Computed values

| Crystal | Case | Functional | Remark | Eth (thermochemical, 0 K) [eV] |
|---|---|---|---|---|
| dissociative (e,2e) ionization of gas-phase Mg(NH2) to Mg⁺ and neutral NH2 | - | CCSD(T)//ωB97X-D3(BJ) | not checked against measurements | 9.55 |
| gas-phase dissociative electron attachment e⁻ + ZnF(acac) → ZnF⁻ + acac | acac: acetylacetonato | r2SCAN-D4//ωB97X-D3(BJ) | not checked against measurements | 2.12 |
| gas-phase electron-impact dissociative ionization e + TaBr2 → TaBr⁺ + Br + 2e | - | B2GP-PLYP-D3(BJ)//ωB97X-D3(BJ) | not checked against measurements; a ground state's spin is unsure | 11.85 |
| dissociation of an isolated TaH2Cl molecule into TaHCl and H⁻ upon capture of a free electron | - | PBE0-D3(BJ)//ωB97X-D3(BJ) | not checked against measurements; a ground state's spin is unsure | 2.54 |
| dissociation of an isolated RhH(PF3) molecule into Rh(PF3) and H⁻ upon capture of a free electron | - | r2SCAN-D4//ωB97X-D3(BJ) | not checked against measurements | 2.20 |
| gas-phase dissociative ionization e⁻ + BCl3(OMe2) → BCl3 + Me2O⁺ + 2 e⁻ | - | B2GP-PLYP-D3(BJ)//ωB97X-D3(BJ) | not checked against measurements | 10.34 |
| the gas-phase dissociative electron attachment e⁻ + Bi(SH)2 → Bi(SH) + SH⁻ | - | r2SCAN-D4//ωB97X-D3(BJ) | not checked against measurements | -0.21 |
| gas-phase electron-impact dissociative ionization CF2I + e⁻ → I⁺ + CF2 + 2e⁻ | - | B2GP-PLYP-D3(BJ)//ωB97X-D3(BJ) | not checked against measurements | 11.09 |
| electron-impact fragmentation of (CF3)2C=CH2 gas into the cation CF3C(CF2)CH2⁺ and the atomic anion F⁻ | parent molecule: hexafluoroisobutene | PBE0-D3(BJ)//ωB97X-D3(BJ) | not checked against measurements | 9.61 |
| dissociative attachment process e + GeF2Br → F + GeFBr⁻ in the gas phase | - | PBE0-D3(BJ)//ωB97X-D3(BJ) | not checked against measurements | 1.81 |
| electron-impact fragmentation of ScCl3(OH2) gas into the cation ScCl2(OH2)⁺ and the atomic anion Cl⁻ | - | PBE0-D3(BJ)//ωB97X-D3(BJ) | not checked against measurements | 7.91 |
| gas-phase dissociative electron attachment e⁻ + GeH2(OMe) → GeH(OMe)⁻ + H | - | ωB97M-V//ωB97X-D3(BJ) | not checked against measurements | 1.12 |
| gas-phase dissociative ionization e⁻ + RuCpH → RuCp⁺ + H + 2 e⁻ | - | B2GP-PLYP-D3(BJ)//ωB97X-D3(BJ) | not checked against measurements | 8.77 |
| the gas-phase ion-pair formation e⁻ + Ru(PhEt)(cod) → Ru(cod)⁻ + PhEt⁺ + e⁻ | PhEt: ethylbenzene, cod: 1,5-cyclooctadiene | B2GP-PLYP-D3(BJ)//ωB97X-D3(BJ) | not checked against measurements | 11.53 |
| gas-phase ion-pair formation e⁻ + Si(NEtMe)(OMe)3 → Si(NEtMe)(OMe)2⁺ + OCH3⁻ + e⁻ | - | r2SCAN-D4//ωB97X-D3(BJ) | not checked against measurements | 9.20 |
| gas-phase dissociative ionization e⁻ + Cu(acac)(CNMe) → Cu(acac)⁺ + CNMe + 2 e⁻ | CNMe: methyl isocyanide, acac: acetylacetonato | B2GP-PLYP-D3(BJ)//ωB97X-D3(BJ) | not checked against measurements; the double hybrid and the other functionals disagree | 10.34 |
| gas-phase ion-pair formation e⁻ + Ta(vinyl)Cl4 → TaCl4⁻ + C2H3⁺ + e⁻ | - | B2GP-PLYP-D3(BJ)//ωB97X-D3(BJ) | not checked against measurements; a ground state's spin is unsure | 9.70 |
| the gas-phase dissociative electron attachment e⁻ + InHCl → InCl + H⁻ | - | r2SCAN-D4//ωB97X-D3(BJ) | not checked against measurements | 0.24 |
| gas-phase dissociative electron attachment e⁻ + Ru(acac)(CO) → Ru(CO)⁻ + acac | acac: acetylacetonato | PBE0-D3(BJ)//ωB97X-D3(BJ) | not checked against measurements | 2.72 |
| ionizing electron–MoCl2(OH) collision producing MoCl2 + OH⁺ + 2e in the gas phase | - | B2GP-PLYP-D3(BJ)//ωB97X-D3(BJ) | not checked against measurements | 17.25 |
| dissociation of an isolated SiFClBrI molecule into SiFClI and Br⁻ upon capture of a free electron | - | B2GP-PLYP-D3(BJ)//ωB97X-D3(BJ) | not checked against measurements | 0.62 |
| gas-phase electron-impact dissociative ionization e + FeCl(CO)3 → Fe(CO)3⁺ + Cl + 2e | - | B2GP-PLYP-D3(BJ)//ωB97X-D3(BJ) | not checked against measurements; a ground state's spin is unsure | 10.86 |
| process HfCl3(NSi2H6)(g) + e⁻ → HfCl2(NSi2H6)⁺(g, rearranged) + Cl(g) + 2e⁻ | - | B2GP-PLYP-D3(BJ)//ωB97X-D3(BJ) | not checked against measurements | 11.54 |
| dissociative attachment process e + WF2 → F + WF⁻ in the gas phase | - | ωB97M-V//ωB97X-D3(BJ) | not checked against measurements; a ground state's spin is unsure | 5.25 |